crystal & symmetry & case & functional & remark & A$_{iso}$(⁶⁹Ga) [MHz] & dipolar hyperfine coupling T(⁶⁹Ga) (A∥ = A$_{iso}$ + 2T) [MHz] \\
\hline
wurtzite GaN & P63mc & Cd on Ga's site next to Sc on Ga's site, charge 0, spin 1/2, about Cs symmetry, nucleus: Ga with 4 N at 1.93 to 1.95 Å, 1.95 Å from the atom with the most spin & DD-PBE0 on HSE06 geometries & the isotropic part lacks core polarization & -79.5 & 1.25 \\
monoclinic gallium(III) oxide & - & Be$_{Ga}$–Zr$_{Ga}$ pair, charge +1, spin 1/2, on the Ga site with 4 O at a mean 1.84 Å and the Ga site with 6 O at a mean 2.00 Å, about C1 symmetry, nucleus: Ga with 4 O at 1.83 to 1.88 Å, 3.35 Å from the atom with the most spin & HSE06 & the isotropic part lacks core polarization & -3.26 & 0.42 \\
zincblende gallium(III) phosphide & F$\bar{4}$3m & Si$_{Ga}$–Te$_{P}$ pair, charge +1, spin 1/2, about C3v symmetry, nucleus: Ga with 4 P at 2.35 to 2.37 Å, 3.35 Å from the atom with the most spin, mean of 3 alike & r2SCAN on HSE06 geometries & this charge is never the stable one; the isotropic part lacks core polarization; in a test radical the isotropic part was over 25% off the all-electron value & 77.2 & 1.00 \\